amorphous Al2O3 film surface with an areal OH density of 7.2/nm², reaction O-H* + MoO2Cl2 → O-MoO2Cl* + HCl at a full inhibitor layer of iodoethane (bound by EtI + H* → C2H5* + HI; 4.5 per nm²), cell footprint 1.11 nm² by optB88-vdW//r2SCAN+rVV10 (remark: not checked against measurements; a higher saddle may lie on the way; an unconfirmed saddle; one patch of a glass that a learned potential made; the slab has a lower form) → E_TS − E(separated reactants) -0.54 eV, surface reaction barrier starting from the adsorbed state 0.50 eV
the gas-phase reaction ReCp(CO)2(NH3) → ReCp(CO)(NH3) + CO by ωB97M(2)//PBE0-D3(BJ) (remark: not checked against measurements) → bond dissociation enthalpy, ΔH_298 267.1 kJ/mol
the gas-phase reaction Rh(allyl)(CO)2 + NH3 → Rh(NH2)(CO)2 + propene by r2SCAN-D4//PBE0-D3(BJ) (remark: not checked against measurements; the saddle lies below the separated products; the barrier from the reactants' complex may be much higher) → Δ‡H (one step, 298 K, from separated reactants) 53.3 kJ/mol
In-Ga-Zn oxide (amorphous, 3:1:2 metal atomic ratio), O atom (bonded to 2 In and 2 Zn at 1.96 to 2.22 Å), defect-free, melt-quenched sample 4 by HSE06 on r2SCAN geometries (remark: such values missed their lab check; a learned potential made the glass) → ¹⁷O quadrupolar coupling constant C_Q -1.34 MHz
reaction Si(CH3)(OC(CH3)(CHC(CH3)(O)))* → acac* + SiCH3* on Ir(111), acac: acetylacetonate by r2SCAN+rVV10//rev-vdW-DF2 (remark: not checked against measurements) → reaction energy for separately adsorbed reactants and products 0.18 eV
silanol-terminated SiO2(101) in the α-cristobalite structure, α_OH = 4.9 OH/nm² (single silanols only), reaction O-Zr(NMe2)3* + H → O-Zr(NMe2)2(NMeCH2)* + H2 (hydrogen abstraction by a radical; following O-H* + Zr(NMe2)4 → O-Zr(NMe2)3* + HNMe2; the grafted Zr is bonded to one O and one OH of the surface), cell cross-section 1.63 nm² parallel to the surface by HSE06-D3(BJ)//r2SCAN+rVV10 (remark: not checked against measurements) → binding energy before reaction (negative if bound) 0.06 eV, net reaction energy including product desorption, from separated reactants to separated products -0.58 eV, product-complex energy relative to the separated reactants (products adsorbed, not yet desorbed) -0.70 eV, E_des of the gaseous product 0.11 eV
L12 Pt3Ga, after r2SCAN structural relaxation by PBEsol + Boltzmann transport with a constant relaxation time (remark: the same calculation in r2SCAN missed its lab check on Hall coefficients for a constant mean free path; the lattice has imaginary phonons at 295 K in one or more functionals) → low-field ordinary Hall constant at 295 K (positive if hole-like) 0.148 ×10⁻¹⁰ m³/C
O-covered Pt(111) at a coverage of 30.0 O atoms/nm², starting from the clean surface, simulation cell with a 0.80 nm² cross-section parallel to the surface by r2SCAN+rVV10 (remark: a rebuilt layer, which a real surface needn't reach; from a provisional projection; r2SCAN+rVV10's magnetism here may be an artefact) → average ICOHP of the intact Pt–Pt back bonds before surface modification, for a lifted surface Pt that binds 6 added O -1.17 eV, post-modification mean ICOHP of intact back-bonds to Pt, for lifted surface Pt bonded to 6 added O -0.03 eV
In-substituted wurtzite GaN (8.33% cation-site substitution), film orientation (0001), +2% biaxial strain, single quasi-random Ga44In4N48 supercell, mono-domain by r²SCAN (remark: not checked against measurements) → piezoelectric tensor component e33 1.02 C/m2, piezoelectric tensor component e31 -0.23 C/m2, piezoelectric tensor component e15 -0.19 C/m2, e31,f -0.50 C/m2
a-Si3N4 with 4.3 NH2/nm² and 4.3 NH/nm², tetrakis(dimethylamido)molybdenum adsorbed on a full inhibitor layer of acetylacetone (enol) (bound by Hacac + NH2* → C5H7O2* + NH3; 3.4 per nm²), less one molecule per cell,, cell footprint 1.16 nm² by optB88-vdW//r2SCAN+rVV10 (remark: not checked against measurements; one patch of a glass that a learned potential made; the slab has a lower form) → molecular ΔE_ads (negative for binding) -1.26 eV
amorphous In2O3, O atom (bonded to 4 In; 3.56 Å from the defect) at interstitial H (charge -1; as H on metal; nearest metals In at 1.9 Å, In at 1.9 Å, In at 2.7 Å, In at 2.7 Å and In at 3.4 Å) by r²SCAN (remark: such values missed their lab check; a learned potential made the glass; usually not the lowest form at this charge; includes a lasting rearrangement of the glass) → ¹⁷O quadrupolar coupling constant C_Q 2.70 MHz, EFG asymmetry parameter η 0.60
Y adatom on Al-terminated D019 Al3Y(10-11), without reconstruction, thermodynamically most stable termination by RPBE + transition-state theory with r2SCAN vibrations (remark: the same calculation in r2SCAN missed its lab check on pure metals' adatoms; its lowest form is Y on Al's site plus Al adatom; a lower path may exist; this ideal face wouldn't be stable in equilibrium) → base-10 logarithm of the defect diffusion coefficient (cm²/s) across [010] at 300 °C -12.2, log10(δD_s / cm³ s⁻¹) at 100 °C across [010], stoichiometric crystal -41.3, log10(δD_s / cm³ s⁻¹) at 300 °C across [010], stoichiometric crystal -29.7, log10(δD_s / cm³ s⁻¹) at 400 °C across [010], stoichiometric crystal -26.5
aqueous reaction H4F2O3Si3 (SMILES F[Si]1(F)O[SiH2]O[SiH2]O1) + H2O → SiF2(OH)(OSiH2OSiH2OH), non-ionized species at 1 mol·L⁻¹ in pure water, solvent not modeled explicitly by PBE0-D3(BJ)/SMD//B3LYP-D4 (remark: checked against only a few measurements) → Δ_rG(25 °C) -0.2 kJ/mol
reconstructed fluorinated wurtzite ZnO(10-10) surface bearing F, after replacement of 0.7 O atoms per nm² with 2 F each, simulation cell with a 1.34 nm² cross-section parallel to the surface by r2SCAN+rVV10 (remark: a rebuilt layer, which a real surface needn't reach; from a provisional projection) → ICOHP_avg of unbroken back bonds to F and O (pre-modification, surface Zn that bonds to 1 added F) -1.65 eV, ICOHP averaged over the intact back bonds from surface Zn carrying 1 added F to its F and O neighbors, after modification -1.79 eV
aqueous cleavage of the Si-H bond of Si(AsH2)(SiH3)(OH)-H (a cluster model of silicon with arsenic) by water, 3 additional explicit water molecules, pure water, associative mechanism by LC-ωPBE-D3(BJ)/SMD//B3LYP-D4 (remark: this method missed its lab check) → Gibbs free energy of activation ΔG‡ at 25 °C for the greatest climb from the reactants or any previously reached minimum 99.0 kJ/mol, log10 of the pseudo-first-order Eyring rate constant per bond in s⁻¹ at 25 °C in pure water -4.6
In-Ga-Zn oxide (amorphous, 4:1:1 metal atomic ratio), O atom (bonded to 3 In and 1 Zn; 2.84 Å from the defect) at an O vacancy (charge +2; the missing O was bonded to 4 In; nearest metals In at 2.3 Å, In at 2.3 Å, In at 2.5 Å, In at 2.6 Å and Ga at 3.7 Å) by LAK on r2SCAN geometries (remark: such values missed their lab check; a learned potential made the glass) → ¹⁷O quadrupolar coupling constant C_Q 1.82 MHz